{"compound": "V2Mo", "space_group": "P63/mmc", "system": "lattice parameters set to Fe2Mo values", "method": "DFT (LDA)", "remark": "doubtful: the average over energy may be far from the value at the Fermi level itself, and can even change the other way", "density of states within about 0.4 eV of the Fermi energy [states/eV per atom]": 0.990}
{"compound": "MnPtNi2N", "space_group": "P4/mmm", "system": "parallel spin alignment", "method": "WC", "density of states within about 0.4 eV of the Fermi energy [states/eV per atom]": 0.991, "electron spin polarization in an energy window around E_F [%]": -5.19, "largest local spin magnetic moment μ_spin [μ_B]": 3.076}
{"compound": "Ag2CuInS4", "space_group": "C2", "method": "hybrid DFT (HSE06)", "density of states within about 0.4 eV of the Fermi energy [states/eV per atom]": 0.515}
{"compound": "Pd9Ni2Au", "space_group": "P4/mmm", "system": "at 9 GPa", "method": "mBEEF", "density of states within about 0.4 eV of the Fermi energy [states/eV per atom]": 1.055, "electron spin polarization in an energy window around E_F [%]": -41.55, "largest local spin magnetic moment μ_spin [μ_B]": 1.060}
{"compound": "ordered VPtS3Te0.5Se0.5", "space_group": "Cm", "system": "lattice parameters set to Nb2Pt2S6TeSe values", "method": "DFT (r2SCAN)", "density of states within about 0.4 eV of the Fermi energy [states/eV per atom]": 0.288, "electron spin polarization in an energy window around E_F [%]": 54.85, "largest local spin magnetic moment μ_spin [μ_B]": 1.227}
{"compound": "BaIrRhO6", "space_group": "P-31c", "method": "DFT (PBEsol)", "density of states within about 0.4 eV of the Fermi energy [states/eV per atom]": 0.638, "ΔE relative to the P312 configuration [meV atom⁻¹]": -0.271}
{"compound": "MnFeCo2Pd6", "space_group": "P21/m", "system": "lattice parameters set to MnFeCo2Ni6 values", "method": "DFT (PBEsol)", "density of states within about 0.4 eV of the Fermi energy [states/eV per atom]": 1.069, "electron spin polarization in an energy window around E_F [%]": -4.69, "largest local spin magnetic moment μ_spin [μ_B]": 2.617}
{"compound": "Fe13Ga3", "space_group": "Amm2", "system": "at 10 gigapascals", "method": "TASK", "density of states within about 0.4 eV of the Fermi energy [states/eV per atom]": 0.458, "electron spin polarization in an energy window around E_F [%]": -40.70, "largest local spin magnetic moment μ_spin [μ_B]": 2.754}
{"compound": "Fe7Co5PdNi", "space_group": "P4mm", "method": "N12", "density of states within about 0.4 eV of the Fermi energy [states/eV per atom]": 1.021, "electron spin polarization in an energy window around E_F [%]": -68.68, "largest local spin magnetic moment μ_spin [μ_B]": 2.713}
{"compound": "CrZn6Ga6", "space_group": "C2/m", "method": "v2-sregTM", "density of states within about 0.4 eV of the Fermi energy [states/eV per atom]": 0.387, "electron spin polarization in an energy window around E_F [%]": -8.98, "largest local spin magnetic moment μ_spin [μ_B]": 2.849}
{"compound": "C4H9As7", "space_group": "P21/m", "method": "DFT (LDA)", "density of states within about 0.4 eV of the Fermi energy [states/eV per atom]": 0.109}
{"compound": "FeCo2Ni9", "space_group": "P4/mmm", "method": "DFT (PBEsol)", "density of states within about 0.4 eV of the Fermi energy [states/eV per atom]": 1.249, "electron spin polarization in an energy window around E_F [%]": -69.24, "largest local spin magnetic moment μ_spin [μ_B]": 2.758, "E_MAE (easy axis > 0) [meV atom⁻¹]": -0.023, "magnetocrystalline anisotropy energy density (positive for an easy axis) [MJ/m³]": -0.350, "element-resolved orbital moment for the most magnetic element [μ_B]": 0.052}
{"compound": "ordered Hf0.5Zr0.5S1.25Te0.75", "space_group": "Pm", "system": "uniaxial strain ∥ [001]: -3.6%", "method": "MS-PBEl", "density of states within about 0.4 eV of the Fermi energy [states/eV per atom]": 0.157}
{"compound": "Ge3Bi2Te6", "space_group": "R3m", "system": "uniaxial strain ∥ [11-20]: +1.5%", "method": "rev-vdW-DF2", "density of states within about 0.4 eV of the Fermi energy [states/eV per atom]": 0.220}
{"compound": "MnGeSe4", "space_group": "C2/m", "system": "no spin", "method": "r2SCAN+rVV10", "density of states within about 0.4 eV of the Fermi energy [states/eV per atom]": 0.917, "energy difference ΔE with respect to the ferromagnetically initialised state [meV per Mn atom]": 1693}
{"compound": "La5ZnPb3", "space_group": "P63/mcm", "system": "ε_biax = +1.6% in the (0001) plane", "method": "r2SCAN+rVV10", "density of states within about 0.4 eV of the Fermi energy [states/eV per atom]": 1.015, "energy relative to the unstrained structure [meV atom⁻¹]": 5.813, "direction-averaged in-plane stress σ_ip (positive for tension) [GPa]": 1.792}
{"compound": "TaSe5", "space_group": "Cmcm", "system": "at 3 gigapascals", "method": "r2SCAN-L", "density of states within about 0.4 eV of the Fermi energy [states/eV per atom]": 0.370}
{"compound": "SrPd4O8", "space_group": "R-3m", "system": "lattice parameters set to SrNi4O8 values", "method": "WC", "remark": "doubtful: the cells may be in different spin or electronic states, so their differences needn't come from the stated change", "density of states within about 0.4 eV of the Fermi energy [states/eV per atom]": 0.723}
{"compound": "TaWSn2S8", "space_group": "P3m1", "system": "lattice parameters set to TaWV2S8 values", "method": "rVV10", "density of states within about 0.4 eV of the Fermi energy [states/eV per atom]": 0.333, "elastic stiffness coefficient c11 [GPa]": 214.1, "elastic stiffness coefficient c12 [GPa]": 78.72, "elastic stiffness coefficient c33 [GPa]": 87.37, "VRH Poisson's ratio": 0.374}
{"compound": "Ti10Zn8AlGa", "space_group": "I4/mmm", "method": "DFT (r2SCAN)", "density of states within about 0.4 eV of the Fermi energy [states/eV per atom]": 0.898}
{"compound": "Ta3Nb3W4Mo4", "space_group": "Amm2", "system": "Amm2 order with 50% unlike pairs", "method": "DFT (r2SCAN)", "density of states within about 0.4 eV of the Fermi energy [states/eV per atom]": 0.609, "ΔE relative to the Cmmm configuration [meV atom⁻¹]": -0.213}
{"compound": "Ca6TaSO7", "space_group": "F-43m", "method": "DFT (LDA)", "density of states within about 0.4 eV of the Fermi energy [states/eV per atom]": 0.291}
{"compound": "W2MoReSe8", "space_group": "Imm2", "system": "+2% biaxial strain in the (010) plane", "method": "rev-vdW-DF2", "density of states within about 0.4 eV of the Fermi energy [states/eV per atom]": 0.260, "energy relative to the unstrained structure [meV atom⁻¹]": 8.872, "direction-averaged in-plane stress σ_ip (positive for tension) [GPa]": 3.278}
{"compound": "NbAs", "space_group": "Cmcm", "method": "AM05", "density of states within about 0.4 eV of the Fermi energy [states/eV per atom]": 0.518}
{"compound": "ordered Hf0.125Ti0.875S", "space_group": "P-6m2", "method": "GFN1-xTB (tight binding)", "density of states within about 0.4 eV of the Fermi energy [states/eV per atom]": 2.698}
{"compound": "C26H12Br4FeO2S12", "space_group": "C2/c", "method": "r2SCAN+D3(BJ)", "density of states within about 0.4 eV of the Fermi energy [states/eV per atom]": 0.091, "electron spin polarization in an energy window around E_F [%]": -26.92, "largest local spin magnetic moment μ_spin [μ_B]": 3.843}
{"compound": "TiPdGe", "space_group": "Pnma", "system": "at 5 gigapascals", "method": "DFT (r2SCAN)", "density of states within about 0.4 eV of the Fermi energy [states/eV per atom]": 0.390}
{"compound": "Cr3W6Mo2", "space_group": "C2/m", "method": "rVV10", "density of states within about 0.4 eV of the Fermi energy [states/eV per atom]": 0.728}
{"compound": "Sc6Zn7", "space_group": "R-3m", "method": "TASK", "density of states within about 0.4 eV of the Fermi energy [states/eV per atom]": 0.795}
{"compound": "NbW3Se6Te2", "space_group": "P-6m2", "system": "+1.6% uniaxial strain along [1-100]", "method": "r2SCAN+D3(BJ)", "density of states within about 0.4 eV of the Fermi energy [states/eV per atom]": 0.249, "energy relative to the unstrained structure [meV atom⁻¹]": 0.763, "σ_uniaxial (tensile > 0) [GPa]": 1.233}
{"compound": "Fe3Co4Ni5", "space_group": "P4/mmm", "method": "DFT (PBEsol)", "density of states within about 0.4 eV of the Fermi energy [states/eV per atom]": 0.953, "electron spin polarization in an energy window around E_F [%]": -41.06, "largest local spin magnetic moment μ_spin [μ_B]": 2.787}
{"compound": "HfZrTi6Mn4", "space_group": "I4/mmm", "system": "at 20 GPa", "method": "TM", "remark": "doubtful: the average over energy may be far from the value at the Fermi level itself, and can even change the other way", "density of states within about 0.4 eV of the Fermi energy [states/eV per atom]": 1.088}